First-principles data

r2SCAN gives a potassium substitutional on aluminum in YAl3N4 (Cm) (an ordered alloy, on the 2a site with 4 N neighbours at a mean 1.95 Å) (remark: this charge state isn't settled) a K site-projected magnetic moment inside the PAW augmentation sphere, defect charge +3 of 0.00 Bohr magnetons.